Task: estimate the r²SCAN result for Sr substituting for Y (next to 1 Ni and 6 Pt) in Y3Pt2Ni (P21/m) (1 in 12).
Answer: substitution energy 1.28 eV

Q: What does PBEsol give for Si at the C position in RbCrC2O6 (R-3, rhombohedral) (on 1 of 8 sublattice sites)?
A: The substitution energy is -2.08 eV.

Q: What does PBEsol give for vanadium at the Nb position in Ta-Nb-W-Mo compound TaNb2W4Mo (Pmmm, orthorhombic) (on 1 of 8 sublattice sites)?
A: The substitution energy is 0.07 eV.

Task: estimate the rVV10 result for S substituting for Se in 2H-NbSe2 (P63/mmc) (1 in 16).
Answer: substitution energy -0.59 eV

Task: estimate the BEEF-vdW result for Zr at the vanadium position (site 1 of 3) in Nb-V-Ni compound NbVNi (Amm2, orthorhombic) (on 1 of 12 sublattice sites) (remark: doubtful: it includes the strain energy of another functional's geometry).
Answer: substitution energy 1.44 eV

Q: What does r²SCAN give for Be at the Ru position in orthorhombic RuB2 (on 1 of 8 sublattice sites)?
A: The substitution energy is 2.37 eV.

Q: What does HSE06 give for I at the Se position in magnesium cadmium zinc selenide (Mg2CdZnSe4) (I-42m, tetragonal) (on 1 of 16 sublattice sites) (remark: doubtful: it includes the strain energy of another functional's geometry)?
A: The substitution energy is 2.13 eV.

Q: What does r²SCAN give for Ge at the N position in ZnN2O6 (Pa-3, cubic) (on 1 of 8 sublattice sites)?
A: The substitution energy is -0.86 eV.

Task: estimate the PET-OMat-S (machine-learned potential) result for Ca at the vanadium position in B2 VRu (on 1 of 16 sublattice sites).
Answer: substitution energy 1.43 eV

Q: What does MACE-MPA-0+D3(BJ) (machine-learned potential) give for Cd at the Sb position in lanthanum gold antimonide (LaAuSb) (P63/mmc, hexagonal) (on 1 of 12 sublattice sites)?
A: The substitution energy is 1.47 eV.

Q: What does r²SCAN give for Mn at the Bi position in Mg-Ag-Bi compound Mg4Ag5Bi (P4/mmm, tetragonal) (on 1 of 4 sublattice sites)?
A: The substitution energy is -0.23 eV.

Q: What does HSE06 give for C at the Ge position in ordered Hf0.5Ti4.5Ge3 (P312, trigonal) (on 1 of 12 sublattice sites)?
A: The substitution energy is 2.19 eV.

Q: What does MACE-MPA-0 (machine-learned potential) give for Pb at the Sn position (6-fold site) in Sn3As2Se6 (P-3, trigonal) (on 1 of 9 sublattice sites)?
A: The substitution energy is -0.32 eV.

Q: What does N12 give for Ga substituting for Au in Sr2Pt3AuSi4 (P-4m2) (1 in 4)?
A: The substitution energy is -0.22 eV.

Q: What does PET-OMat-S (machine-learned potential) give for Mn at the Ir position in Ir-Ni-Zn compound IrNi2Zn4 (I4/mmm, tetragonal) (on 1 of 4 sublattice sites)?
A: The substitution energy is 1.29 eV.

Q: What does vdW-DF3-opt1 give for Y at the Sn position in chalcopyrite ZnSnP2 (on 1 of 8 sublattice sites) (remark: doubtful: it includes the strain energy of another functional's geometry)?
A: The substitution energy is -0.60 eV.

Task: estimate the HSE06 result for Re substituting for Mg in MgAl2O4 (Cmcm) (1 in 6) (remark: doubtful: it includes the strain energy of another functional's geometry).
Answer: substitution energy 8.77 eV

Task: estimate the r²SCAN result for O at the N position (site 2 of 3) in ordered In0.4Ga0.6N (I-4m2, tetragonal) (on 1 of 25 sublattice sites).
Answer: substitution energy -1.83 eV

Task: estimate the LDA result for Zn at the Al position (next to 5 As and 1 P) in GaAl6P3As4 (C2/m, monoclinic) (on 1 of 18 sublattice sites) (remark: doubtful: it includes the strain energy of another functional's geometry).
Answer: substitution energy 0.74 eV

Task: estimate the r²SCAN result for Zn substituting for Cu in TlCuS (P4/nmm) (1 in 8) (remark: doubtful: it includes the strain energy of another functional's geometry).
Answer: substitution energy -0.04 eV

Q: What does PET-OMAD-S (machine-learned potential) give for Mg at the In position (3-fold site) in Ba-Ag-In compound Ba2AgIn2 (C2/m, monoclinic) (on 1 of 12 sublattice sites)?
A: The substitution energy is 0.68 eV.

Q: What does WC give for Te at the Se position in ordered ZnS0.2Se0.8 (I-4, tetragonal) (on 1 of 16 sublattice sites) (remark: doubtful: it includes the strain energy of another functional's geometry)?
A: The substitution energy is 0.81 eV.

Task: estimate the HSE06 result for Cu at the Au position (next to 3 Au and 4 In) in Au-In-Bi compound Au3In4Bi3 (P3m1, trigonal) (on 1 of 9 sublattice sites).
Answer: substitution energy 0.30 eV

Task: estimate the r²SCAN+D3(BJ)-ATM result for O at the N position in zirconium titanium molybdenum nitride (Zr2TiMo3N6) (P312, trigonal) (on 1 of 18 sublattice sites) (remark: doubtful: the cells may differ in a second way, such as a distortion that only some of them made, so their differences needn't come from the stated change).
Answer: substitution energy -1.98 eV